Computed values

r2SCAN gives InGaSe2 [I222] (+0.75% biaxial strain in the (001) plane) an E_strained − E_unstrained of 0.520 meV atom⁻¹ and a half-trace of the in-plane stress tensor (compression negative) of 0.483 GPa.
PBE predicts that orthorhombic MnP [Pnma] (+3% uniaxial strain along [010]) (remark: doubtful) has an E_strained − E_unstrained of 5.361 meV atom⁻¹.
PBEsol predicts that ordered Hf0.75Zr0.25O2 [P1, no. 1] (+1.5% shear strain between [010] and [001]) has an E_strained − E_unstrained of 0.805 meV atom⁻¹ and a shearing stress of 1.508 GPa.
PET-MAD-S 1.6 (machine-learned potential) gives Cr2Tl [I4/mmm, no. 139] (+3% biaxial strain in the (001) plane, other dimensions held) an E_strained − E_unstrained of 27.47 meV atom⁻¹ and a half-trace of the in-plane stress tensor (compression negative) of 9.202 GPa.
PET-OMAD-S (machine-learned potential) gives ordered Ta0.25Nb0.75 [Fm-3m, no. 225] (+2% biaxial strain in the (001) plane) an E_strained − E_unstrained of 6.147 meV atom⁻¹ and a half-trace of the in-plane stress tensor (compression negative) of 2.935 GPa.
EAM (force field) gives Co11Pd3 [P3m1, no. 156] (+1.2% biaxial strain in the (0001) plane) an E_strained − E_unstrained of 3.175 meV atom⁻¹ and a half-trace of the in-plane stress tensor (compression negative) of 3.435 GPa.
PBEsol predicts that ordered Sr0.5Ca0.5TaO3 [I-42m, no. 121] (+3% biaxial strain in the (110) plane, other dimensions held) (remark: doubtful) has an E_strained − E_unstrained of 31.89 meV atom⁻¹.
LDA predicts that ordered AlP0.5As0.5 [P3m1, no. 156] (+2% biaxial strain in the (0001) plane) has an E_strained − E_unstrained of 9.164 meV atom⁻¹ and a half-trace of the in-plane stress tensor (compression negative) of 3.382 GPa.
SevenNet-0 (machine-learned potential) predicts that Ag2IInN2 [I-4m2, no. 119] (+0.5% biaxial strain in the (001) plane) has an E_strained − E_unstrained of 0.346 meV atom⁻¹ and a half-trace of the in-plane stress tensor (compression negative) of 0.612 GPa.
PBE predicts that wurtzite zinc(II) selenide (-2.4% biaxial strain in the (10-10) plane) has an E_strained − E_unstrained of 9.505 meV atom⁻¹ and a half-trace of the in-plane stress tensor (compression negative) of -2.639 GPa.
PET-MAD-S 1.6 (machine-learned potential) gives Ba2SnTiO6 [Amm2] (-0.5% biaxial strain in the (001) plane) an E_strained − E_unstrained of 0.708 meV atom⁻¹ and a half-trace of the in-plane stress tensor (compression negative) of -1.667 GPa.
rigid-ion Morse (force field) gives monoclinic zirconium oxide (+2.4% shear strain between [010] and [001]) an E_strained − E_unstrained of 3.205 meV atom⁻¹ and a shearing stress of 3.626 GPa.